elementary step SiF2CH3* + * → SiFCH3* + F* on TaSi2(10-12) with Si termination | rev-vdW-DF2 (remark: this method missed its lab check; the saddle has no imaginary mode on a rigid slab; the top lies below the separated reactants or products) | activation barrier from the adsorbed reactant 0.13 eV
loss of one O atom from adsorbed MoO(C6H6) to the Mo(110) surface, leaving Mo(C6H6)* and O*, at an oxygen precoverage of 10.7 atoms per nm², simulation cell of 1.12 nm² in the surface plane | r²SCAN+rVV10//rev-vdW-DF2 (remark: the same calculation in rev-vdW-DF2 missed its lab check on clean surfaces' barriers; the layer rearranges into a higher form than its reference, and a lower one may exist; the layer has a lower arrangement that the search missed; the barrier may be far too high, as the path may not begin at the reactant's lowest pose; only an estimate, as no saddle converged) | activation barrier from the adsorbed reactant 1.75 eV
breakdown of C2H5 already adsorbed on ruthenium (0001) into CH3* and CH2* | rev-vdW-DF2 (remark: this method missed its lab check) | activation barrier from the adsorbed reactant 0.95 eV
reaction SiH* → H* + Si* on Si-terminated MnP-type RhSi(011) (axes b < a < c) | RPBE//rev-vdW-DF2 | activation barrier from the adsorbed reactant 0.40 eV
breakdown of CH2C(O)O already adsorbed on copper (111) into CH2* and CO2* | RPBE//rev-vdW-DF2 | activation barrier from the adsorbed reactant 0.81 eV
BHF2* → BF2* + H* on W(110) | RPBE//rev-vdW-DF2 | activation barrier from the adsorbed reactant 0.16 eV | energy of the transition state relative to the gas-phase reactant -0.44 eV
surface reaction CH3C(C)CH_ads → CH3CCH_ads + C_ads at the Al/Co-terminated (110) surface of CoAl | r²SCAN+rVV10//rev-vdW-DF2 (remark: the same calculation in rev-vdW-DF2 missed its lab check; the slab's lower magnetic state isn't used) | activation barrier from the adsorbed reactant 0.56 eV
reaction Mo(NH3)(Cp)* → Mo(NH3)* + (Cp)* on Mo/N-terminated β-Mo2N(001) | rev-vdW-DF2 (remark: this method missed its lab check; DFT didn't follow the whole path) | activation barrier from the adsorbed reactant 0.86 eV
reaction CHC* → CH* + C* on Al/Sc-terminated Al3Sc(111) precovered with 13.8 Al per nm², simulation cell of 1.16 nm² in the surface plane | RPBE//rev-vdW-DF2 (remark: the barrier may be too high, as the path starts above the reactants' lowest state) | activation barrier from the adsorbed reactant 1.00 eV | reverse activation barrier from the separately adsorbed products 1.75 eV | energy of the transition state less that on the clean surface, both relative to the gas -0.24 eV
reaction Al(C2H5)(EtCp)* → Al(EtCp)* + C2H5* on Al-terminated RuAl(100) | r²SCAN+rVV10//rev-vdW-DF2 (remark: the same calculation in rev-vdW-DF2 missed its lab check) | activation barrier from the adsorbed reactant 0.78 eV
the reaction SiH2OC(CF3)(CHC(CF3)(O))* → hfac* + SiH2* on Ir(111), hfac: hexafluoroacetylacetonate | optB88-vdW//rev-vdW-DF2 (remark: the same calculation in rev-vdW-DF2 missed its lab check; a pose with a barely broken bond is lower; further bonds break past the saddle) | activation barrier from the adsorbed reactant 0.70 eV
the reaction Rh(acac)(cod)* → Rh(cyclo[CH2CH2CHCHCH2CHCHCH])(acac)* + H* on Rh(111) precovered with 10.2 Si per nm², 1.57 nm² cell, acac: acetylacetonate, cod: 1,5-cyclooctadiene | r²SCAN+rVV10//rev-vdW-DF2 (remark: the same calculation in rev-vdW-DF2 missed its lab check on clean surfaces' barriers; a bond is so stretched that an adsorbate may be little more than its pieces; an adsorbed state may be short-lived; the barrier may be far too high, as the path may not begin at the reactant's lowest pose; the surface itself rearranges; only an estimate, as no saddle converged; the slab's lower magnetic state isn't used) | activation barrier from the adsorbed reactant 1.35 eV
PO* → O* + P* step on silicon-terminated C54-TiSi2(111) | rev-vdW-DF2 (remark: this method missed its lab check) | activation barrier from the adsorbed reactant 0.16 eV
loss of one F atom from adsorbed SiFI to the Co/Si-terminated CoSi(100) surface, leaving SiI* and F* | rev-vdW-DF2 (remark: this method missed its lab check) | activation barrier from the adsorbed reactant 0.72 eV
Ta(CH3)2(NH3)Cl2* → Ta(CH3)2Cl2* + NH3* on the N-terminated ε-TaN(10-11) surface | RPBE//rev-vdW-DF2 (remark: a stray imaginary mode, so a lower structure may lie near) | activation barrier from the adsorbed reactant 0.82 eV
dissociation of adsorbed CO into C* and O* on Ni(111) | r²SCAN+rVV10//rev-vdW-DF2 (remark: the same calculation in rev-vdW-DF2 missed its lab check) | activation barrier from the adsorbed reactant 2.79 eV | energy of the transition state relative to the gas-phase reactant 0.76 eV